First-principles data

[GGA-PBEsol] YScAl2O6 in P21/c, at 2.5 GPa: lattice constant a = 5.162 angstrom, b lattice parameter = 5.180 angstrom, unit cell dimension c = 9.664 angstrom, calculated density = 4.239 g/cc, mean nearest-neighbor separation = 1.840 angstrom, min. O–1NN distance = 1.752 angstrom
[PBE+D3(BJ)] Sn4Se5S3 in P3m1: calculated density = 5.496 g/cc, mean nearest-neighbor separation = 2.652 angstrom, lattice constant a = 7.539 angstrom, unit cell dimension c = 5.928 angstrom
[GGA-PBEsol] barium peroxide in Pnma: formation enthalpy = -1.92 eV/atom; vs experiment: BaO2 (I4/mmm): formation enthalpy -634 kJ/mol (298 K)
[GGA-PBEsol] SnBrI, sheet, on the lattice of PbBrI (remark: doubtful): EA = 4.28 eV
[PBE+D3(BJ)] 1T-HfS2 in P-3m1, -0.5% biaxial strain in the (0001) plane: relative change in the (0001) interplanar spacing = 0.193 %
[SevenNet-0 (machine-learned potential)] La2CuHfS6 in Fm-3m: formation enthalpy = -1.34 eV/atom
[GGA-PBEsol] NbTe2 in Pa-3, on the lattice of ReTe2: mean nearest-neighbor separation = 2.661 angstrom, ⟨d_NN⟩ (Nb site, 6-fold coordination) = 2.661 angstrom
[PBE0@PBE] CsLuF4 in R-3m: calculated bandgap energy = 9.90 eV
[PBEsol+D3] Ga2PBr in R3m: effective mass of electrons = 0.37 m_0
[GW (G0W0@PBE)] wurtzite zinc selenide in P63mc: calculated minimum direct energy gap = 2.142 eV; vs experiment: band gap 2.8 eV (wurtzite, 300 K, direct)
[rev-vdW-DF2] Pt3S2Se4 in C2/m, -1.6% [010] uniaxial strain: calculated bandgap energy = 0.00 eV
[PET-OMat-S+D3(BJ) (machine-learned potential)] zinc-blende CdTe in F-43m, +3.6% uniaxial strain along [001], other dimensions held: energy difference ΔE with respect to the unstrained lattice = 6.698 meV atom⁻¹, uniaxial normal stress (compression negative) = 1.713 GPa
[PET-OMat-S (machine-learned potential)] Pt3NiSi4 in Pm, +1% biaxial strain in the (001) plane: energy difference ΔE with respect to the unstrained lattice = 2.298 meV atom⁻¹, ⟨σ_∥⟩ (tension positive) = 2.487 GPa
[PBE0] θ-Al2O3 in C2/m: calculated minimum direct energy gap = 7.305 eV; vs experiment: Al2O3 (sapphire, R-3c): band gap 9.0 eV (300 K)
[optB88-vdW] Sn4S5Se3 in Pm: V/N = 25.1 Å^3/atom
[GGA-PBEsol] Na8IrPtO8 in P4/m, +3.6% [110] uniaxial strain: unit cell dimension c = 4.638 angstrom, calculated density = 4.771 g/cc, mean nearest-neighbor separation = 2.095 angstrom, min. Pt–1NN distance = 1.965 angstrom, distance from platinum to the furthest atom in its first coordination sphere = 1.967 angstrom, average lateral strain = -0.486 %